Simulation summary

With HSE06@PBE, we obtain for Ge substituting for In in a sheet of BiInS3 (1 in 7) (remark: doubtful) a valence band maximum below the vacuum level of 5.96 eV.